{"compound": "CaSc2Se4", "space_group": "Cmcm", "method": "r2SCAN", "electron DOS effective mass [mₑ]": 0.78, "electron effective density of states (Nc) at 300 K [cm⁻³]": 1.7e+19, "CB1–CB2 separation [eV]": 0.06, "hole effective mass mp* [mₑ]": 0.63, "mh* (DOS) [mₑ]": 0.72, "valence band effective density of states Nv at 300 K [cm⁻³]": 1.5e+19}